crystal, system, functional, remark, C 1s BE shift referenced to C attached to 3 H and one C in TEMAHf vapor [eV]
α-cristobalite SiO2(101) with 4.9 single silanols per nm², "C atom (in C6H17HfN2; bonded to 3 H and C; one of 2 alike) of the adsorbed product of the step O-Hf(NEtMe)3* + H2 → O-HfH(NEtMe)2* + HNEtMe (earlier: Hf(NEtMe)4 binds at O-H and loses NEtMe as HNEtMe), coverage 0.61 per nm²", PBEsol ΔSCF on r2SCAN+rVV10 geometries, not checked against measurements; the product may have lower forms, -0.37